Compound	Case	Method	Centre-to-ligand Re–I distance [angstrom]	Smallest ∠(I–Re–I) [°]	Maximum I-Re-I angle [°]
gaseous ReI4⁺	triplet, cation of: rhenium tetraiodide	ωB97X-D3(BJ)	2.467	109	110